Calculated properties

Sc3HfZn4 (space group P4/mmm) by DFT-HSE06 => mean atomic volume 19 Å³ per atom
Hg2STe (space group P-4m2), +3% biaxial strain in the (001) plane by CHGNet 0.3.0 (machine-learned potential) => mean atomic volume 32 Å³ per atom